Computed values

r2SCAN predicts that an Al(Hg) center in hexagonal HgKAs (space group P6₃/mmc, No. 194) (substituted fraction x = 1/8) has an a of 4.553 Å, a unit-cell edge length c of 9.954 Å, an average distance from the impurity site to the 3 nearest atoms of 2.463 Å and a volume change per atom of -0.317 %. PBEsol gives orthorhombic Pb₃SSe₂ (space group Immm, No. 71) an a of 4.262 Å, a length of lattice vector b of 6.039 Å, a unit-cell edge length c of 12.80 Å, a theoretical density of 8.186 g/cm^3, a ⟨d_NN⟩ of 2.989 Å and a shortest interatomic distance d_min of 2.957 Å. PBEsol predicts that a Fe(Co) center (6-fold site) in orthorhombic Al₂Co₃GeO₈ (space group Imm2, No. 44) (substituted fraction x = 1/6) has an a of 5.572 Å, a length of lattice vector b of 5.834 Å, a unit-cell edge length c of 8.320 Å, an average distance from the impurity site to the 6 nearest atoms of 2.051 Å and a volume change per atom of 0.875 %. PBEsol predicts that trigonal MoW₂O₉ (space group P3̄m1, No. 164) has an a of 5.377 Å, a unit-cell edge length c of 6.585 Å, a theoretical density of 6.119 g/cm^3, a ⟨d_NN⟩ of 1.899 Å and a mean W–neighbor distance (6 nearest neighbors) of 1.904 Å. PBEsol predicts that a Ge(Ga) center in hexagonal Ga₃Hf₅ (space group P6₃/mcm, No. 193) (16.7% Ge doping) has an a of 7.942 Å, a unit-cell edge length c of 5.594 Å, an average distance from the impurity site to the 11 nearest atoms of 2.932 Å and a volume change per atom of -0.585 %. PBE gives a Li(Mg) center in zinc-blende magnesium oxide (substituted fraction x = 1/16) an a of 4.607 Å, an average distance from the impurity site to the 4 nearest atoms of 2.044 Å and a volume change per atom of -0.001 %. rev-vdW-DF2 gives hexagonal TiSeTe (space group P6̄m2, No. 187) an a of 3.582 Å and a unit-cell edge length c of 13.17 Å. PBEsol gives a P(C) center in 3C-silicon carbide (substituted fraction x = 1/16) an a of 4.409 Å, an average distance from the impurity site to the 4 nearest atoms of 2.182 Å and a volume change per atom of 3.456 %. LDA gives trigonal PdCo (space group P3̄m1, No. 164) an a of 2.617 Å, a unit-cell edge length c of 8.330 Å, a theoretical density of 11.11 g/cm^3, a ⟨d_NN⟩ of 2.468 Å and a shortest interatomic distance d_min of 2.367 Å. r2SCAN predicts that cubic cesium manganese fluoride has an a of 4.319 Å. Measurements on it find a = 4.328 Å (3C perovskite, X-ray diffraction). PBE gives a Pb(Ga) center (next to 3 In and 6 La) in trigonal Ga₂TlLa₃In₃ (space group P3, No. 143) (substituted fraction x = 1/6) an a of 7.939 Å, a unit-cell edge length c of 4.606 Å, an average distance from the impurity site to the 9 nearest atoms of 3.296 Å and a volume change per atom of 1.846 %. PBEsol predicts that tetragonal germanium dioxide (space group P4₃2₁2, No. 96) has an a of 4.954 Å, a unit-cell edge length c of 7.211 Å, a theoretical density of 3.927 g/cm^3, a ⟨d_NN⟩ of 1.770 Å and a shortest interatomic distance d_min of 1.770 Å. Experiment gives GeO2 (P43212) a = 4.99, c = 7.06 Å (α-cristobalite type). Experiment gives GeO2 (phase not stated) a density of 4.228 g/cm³ (given as specific gravity). PBEsol gives tetragonal VTaC₂ (space group P4/mmm, No. 123) an a of 3.055 Å, a unit-cell edge length c of 4.298 Å, a theoretical density of 10.60 g/cm^3, a ⟨d_NN⟩ of 2.149 Å and a shortest interatomic distance d_min of 2.149 Å. PBEsol gives wurtzite gallium nitride (space group P6₃mc, No. 186) an a of 3.184 Å and a unit-cell edge length c of 5.188 Å. Experimentally, GaN (P63mc) has a = 3.189, c = 5.185 Å (hexagonal). PBE+D3(BJ) gives an In(W) center (site 3 of 4) in monoclinic ordered WS₁.₂₅Se₀.₇₅ (space group Pm, No. 6) (25% In doping) an a of 5.832 Å, a length of lattice vector b of 3.258 Å, a unit-cell edge length c of 12.37 Å, an average distance from the impurity site to the 6 nearest atoms of 2.638 Å and a volume change per atom of 7.022 %. PBEsol predicts that a nanosheet of antimony trisulfide has an a of 3.773 Å, a length of lattice vector b of 13.89 Å and a thickness t measured between outermost atomic centres of 6.574 Å.